Simulation summary

When Sc$_2$Fe$_2$CoRu (C2/m) is calculated with r²SCAN, the calculated VBM–CBM gap is 0.00 eV.
We ran r²SCAN+U on Mn$_2$IrO$_6$ (P4$_2$/mnm) and found that its theoretical density is 7.37 g cm⁻³, its formation energy with respect to competing phases is 6 meV atom⁻¹ and its electronic DOS g(E$_F$) is 0.15 per eV per atom.
When TaTcO4 (I41md) is calculated with r²SCAN, the V/N is 11.3 Å3/atom.
We ran r²SCAN on Cs$_4$AsS$_5$ (C2/m) and found that its magnetic moment is 0.00 μB/atom.